{"compound": "FeCoNi", "space_group": "Imm2", "method": "PW91", "DOS within ~0.2 eV of EF [states/eV per atom]": 1.044, "mean magnitude of the group velocity on the Fermi surface [10⁵ m/s]": 2.657, "DOS spin polarization near EF [%]": -66.98, "highest spin moment of any atom [Bohr magnetons]": 2.477}